Cd2Hg2Zn3Te7 (Cm), neutral Cd-on-Hg antisite (site 2 of 2), 42-atom cell, from the pure elements / optB88-vdW (remark: doubtful: it includes the strain energy of another functional's geometry) / formation energy E_f: -0.77 eV
VPt2Pd6 (Fmmm), neutral vanadium on the palladium site (next to 8 Pd, 3 Pt and 1 V), 27-atom cell, from the pure elements / BEEF-vdW (remark: doubtful: it includes the strain energy of another functional's geometry) / formation energy E_f: -0.83 eV